Computed values

* TiO2(B) [C2/m], (100)-oriented surface, film thickness 17.5 Å: PBEsol valence band maximum below the vacuum level 7.51 eV; vs measured: TiO2 (phase not stated): ionisation energy = 7.3 eV
* rhombohedral ordered HgS0.5Te0.5 [R3m], (11-20)-oriented surface, film thickness 6.6 Å: r²SCAN average nearest-neighbor distance 2.593 Å, film thickness measured between the outermost atomic centers 5.080 Å, smallest interatomic separation 2.485 Å
* monoclinic Ir2PdNiGe4 [Pm]: MACE-MPA-0 (machine-learned potential) bulk modulus B_0 147 GPa
* Fe2CoNi [P4/mmm], Li substituting for Ni, 12.5% Li: PW91 density of states within about 0.4 eV of the Fermi energy 0.925 states/eV per atom, spin polarisation of the electronic states near the Fermi level -67.65 %, total spin moment per cell 61.43 Bohr magnetons, maximum local spin moment 2.669 Bohr magnetons
* orthorhombic ordered In0.5Al0.5P0.5Sb0.5 [Pmm2]: PBE unit-cell edge length a 4.249 Å, lattice parameter b 4.325 Å, c lattice constant 6.086 Å
* cubic Ge3N4 [I-43d], C replacing N, 6.25% C substitution: PBEsol unit-cell edge length a 6.836 Å, average distance from the impurity site to the 3 nearest atoms 1.902 Å, volume change per atom 1.049 %
* InAlO3 [Cm]: SevenNet-l3i5 (machine-learned potential) Voigt–Reuss–Hill shear modulus 35.07 GPa, Hill-averaged Young's modulus 97.98 GPa, Γ-point frequency of the computational cell's topmost phonon branch 755.1 1/cm, Poisson's ratio from the Hill-averaged bulk and shear moduli 0.397, polycrystalline longitudinal elastic wave velocity v_l 6.201 km/s, speed of sound (shear waves, polycrystal) 2.565 km/s
* rhombohedral ordered YGa0.5In0.5N2 [R-3m], (11-20)-oriented surface, film thickness 8.4 Å: HSEsol calculated band gap 1.67 eV